| Crystal | Space group | Case | Theory | Remark | Result |
|---|---|---|---|---|---|
| wurtzite GaN | P63mc | Mn on Ga's site next to S on N's site, charge +1, spin 2, about Cs symmetry, nucleus: Ga with 4 N at 1.93 to 1.96 Å, 2.95 Å from the atom with the most spin | HSE06 | - | nuclear quadrupole coupling constant (NQCC) of gallium-69 -7.33 MHz; quadrupole asymmetry parameter 0.83; net spin within the atom's Voronoi cell 0.006 electrons; s-orbital spin population in the atom's PAW sphere 0.003 electrons; l = 1 component of the spin population in the atom's PAW sphere 0.002 electrons; Nd↑ − Nd↓ in the atom's PAW sphere 0.002 electrons |
| monoclinic gallium oxide | - | Ti-on-Ga substitution paired with a Li-on-Ga substitution, charge 0, spin 1/2, on the Ga site with 4 O at a mean 1.84 Å and the Ga site with 6 O at a mean 2.00 Å, about C1 symmetry, nucleus: Ga with 4 O at 1.83 to 1.86 Å, 3.31 Å from the atom with the most spin | HSE06 | the sign means little, as η is near 1 | nuclear quadrupole coupling constant (NQCC) of gallium-69 16.2 MHz; quadrupole asymmetry parameter 0.91 |